1. beta-Ga$_{2}$O$_{3}$ [C2/m], point defect Li$_\text{Ga}$, most stable geometry for each charge state: HSEsol (remark: not checked against measurements) lowest of the three principal elastic dipole components, charge -2, Fermi level pinned to the VBM (positive = lattice dilation) 2.8 eV, elastic dipole tensor, middle principal component, q = -2, E$_{F}$ at VBM, positive if the defect expands the lattice 4.0 eV, largest principal value of the elastic dipole tensor in charge state -2 with the Fermi level at the VBM (positive for lattice expansion) 4.4 eV
2. ordered Hf$_{0.5}$Zr$_{0.5}$O$_{2}$ [Pc], point defect Pt$_\text{Hf}$, total spin moment of 1 μB in the -1 charge state and 0 μB in the -2 charge state, with a metastable structure in the -2 charge state: HSE06 + one-dimensional multiphonon theory (remark: one vibration describes it poorly; such values missed their lab check badly, and real capture can be far faster) direct NMP electron capture cross section, 300 K, charge state -1 3.4e-19 cm², direct NMP electron capture cross section, 150 K, charge state -1 2.6e-20 cm², direct NMP electron capture cross section, 450 K, charge state -1 1.9e-18 cm², nonradiative electron capture coefficient at 300 K, direct multiphonon emission, for a center initially in charge state -1 3e-12 cm³/s, activation energy of the electron capture cross-section near 300 K, charge state -1 0.11 eV
3. gas-phase dissociative ionization e⁻ + Si(allyl)Cl3 → SiCl3 + allyl⁺ + 2 e⁻: PBE0-D3(BJ)//ωB97X-D3(BJ) (remark: not checked against measurements) E$_{th}$ (thermochemical, 0 K) 11.30 eV
4. reaction H2* + Cl* → HCl* + H* on Si-terminated TiSi(210) (axes b < c < a): harmonic transition-state theory on optB88-vdW//rev-vdW-DF2 (remark: the same calculation in rev-vdW-DF2 missed its lab check on barriers) log10 k$_{fwd}$ (s⁻¹ per site, unit coverages) at 200 °C -2.0, log10 k$_{fwd}$ (s⁻¹ per site, unit coverages) at 300 °C 0.5, log10 k$_{fwd}$ (s⁻¹ per site, unit coverages) at 400 °C 2.2, log10(k$_{rev}$/s⁻¹) at 300 °C, per site at unit coverages 10.6
5. gaseous FeH(CO)3, name: tricarbonylhydridoiron: ωB97M-V//ωB97X-D3(BJ) (remark: not checked against measurements; far from the other functionals) adiabatic ionisation potential (AIP) 7.45 eV
6. gaseous AlH2(NiPr2), name: (diisopropylamido)dihydridoaluminium: ωB97M-V//ωB97X-D3(BJ) N 2p weight in the hole orbital created by vertical ionization 70 %, C 2p weight in the hole orbital created by vertical ionization 15 %, Al 3p weight in the hole orbital created by vertical ionization 8 %, rms radius of the hole orbital for vertical ionization 1.6 Å
7. OH-terminated amorphous Al$_{2}$O$_{3}$ (7.2 OH nm⁻²), band of the Al-O stretch of OH bonded to Al (mixed with the bend of OH bonded to Al; the 3rd highest in wavenumber of 3 such; one mode per cell), in-plane cell area of 1.1 nm²: rev-vdW-DF2 (remark: such values missed their lab check in r2SCAN+rVV10; one small patch, and a learned potential made the glass; less sure, as it couples to atoms that were held) vibrational frequency in the harmonic approximation 656 1/cm
8. TiN(111), with a full layer of O in the places of the next N, and H on one O in three, C atom (in C6H16N, which has no bond to the surface; bonded to 3 H and C; one of 3 alike) of reacted NEt3 (turned into C6H16N (with H from the slab, with no bond to the surface)), coverage 1.08 per nm²: r2SCAN on r2SCAN+rVV10 geometries (remark: an idealized termination; other products may be lower; the hole is probably overscreened in this small cell; a charge-transfer final state, so the main line may lie higher) C Bader charge (core-hole state, incl. hole charge) -1.20 e, gain in QTAIM electron population of the adsorbate due to the core hole (exaggerates the charge transfer) 0.61
9. AlN (wurtzite), In content 33.3% of cation sites, (0001) film, ε$_{xx}$ = ε$_{yy}$ = -2%, single SQS cell (Al$_{32}$In$_{16}$N$_{48}$), single ferroelectric domain: r2SCAN+rVV10 (remark: not checked against measurements) piezoelectric tensor element e33 1.00 C/m², piezoelectric tensor element e31 -0.72 C/m², piezoelectric tensor element e15 -0.52 C/m², e31,f -1.01 C/m²
10. bare monoclinic HfO2(-111), F atom (in C5HF6O2; bonded to C, and to Hf of the surface) of reacted hexafluoroacetylacetone (enol) (split into C5HF6O2 (on Hf) and H (on O)), coverage 0.76 per nm²: HSE06 ΔSCF on r2SCAN+rVV10 geometries (remark: its lab check passed, but had no case like this; other products may be lower) F 1s core-level binding energy (CLBE, from the surface's pre-adsorption vacuum level, aligned to one measured peak) 693.77 eV
11. gas-phase reaction AsMe2(NCO) → AsMe2 + NCO: PBE0-D3(BJ) R(As-N_LG) in the reactant, LG = leaving group 1.867 Å, total Mayer-Wiberg bond order to the leaving ligand 0.78, relaxed force constant of the bond that breaks 256 N/m, QTAIM charge of the leaving ligand in the reactant -0.63 e, electronic dissociation energy to frozen fragments 352 kJ mol⁻¹
12. AlN (wurtzite), Li content 4.17% and Si content 8.33% of cation sites, zero external stress, random alloy modelled by one Al$_{42}$Si$_{4}$Li$_{2}$N$_{48}$ SQS: hybrid DFT (HSE06) (remark: the same calculation in r2SCAN+rVV10 missed its lab check) thickness-mode electromechanical coupling coefficient kt² 6.9 %
13. the Σ17 (223)[1-10] symmetric tilt grain boundary in fluorite CoSi2: LAK + Landauer transport (remark: the same calculation in r2SCAN missed its lab check on pure metals' clean boundaries; may include another fault beside the boundary; a lower structure may exist; may depend on the cell's size; the boundary is a wide layer) resistance–area product (RA) 2.81 fΩ m², R̄ 69.6 %, G/A (Landauer) 0.2474 ×10¹⁵ S/m²
14. aqueous-phase silicon–germanium bond oxidation of Si(OSiH$_{3}$)$_{3}$-GeH$_{3}$ (a model cluster for SiGe covered by its native oxide) with H$_{2}$O$_{2}$ as the oxidant, with 3 extra water molecules treated explicitly, 1 mol L⁻¹ etchant, oxidation via a multistep mechanism: r2SCAN-D4/SMD//B3LYP-D4 (remark: this method missed its lab check) G(reactant complex) − G(separated reactants) at 25 °C 29.9 kJ mol⁻¹, Gibbs free energy of the intermediate (adduct) relative to the separated reactants at 25 °C 87.3 kJ mol⁻¹, Gibbs energy of the second transition state relative to the separated reactants (Ge-O forms, Si-Ge breaks, O-O breaks and 2 H transfers, 25 °C) 83.2 kJ/mol, free energy of the product complex with respect to the isolated reactants at 25 °C -439.6 kJ mol⁻¹
15. hexagonal La$_{2}$O$_{3}$ [P-3m1], point defect H$_\text{i}$, charge state +1, Cs symmetry: PBEsol at r2SCAN's lattice (remark: the structure may be metastable in r2SCAN) H-O bond distance at the defect site 0.994 Å, H···A distance (A = nearest acceptor faced by the defect H, here O) 1.917 Å
16. reaction Ni(EtCp)2* → Ni(cyclo[C(CHCH3)CHCHCHCH])(EtCp)* + H* on Ni-terminated δ-Ni2Si(100) (axes b < a < c): optB88-vdW//rev-vdW-DF2 (remark: the same calculation in rev-vdW-DF2 missed its lab check) forward barrier E$_{a}$,fwd, referenced to the adsorbed reactant 0.68 eV, E$_{TS}$ relative to the gas-phase reactant -1.42 eV